Computed values

When antifluorite magnesium germanide in Fm-3m, no. 225 is calculated with PBEsol, the calculated HOMO-LUMO gap is 0.083 eV.
When Cl substituting for S in Na3VO3S in R3c (1 in 4) is calculated with CAM-B3LYP, the calculated HOMO-LUMO gap is 5.457 eV, the net μ_spin per cell is 1 μ_B and the highest spin magnetic moment among all atomic sites is 0.886 μ_B.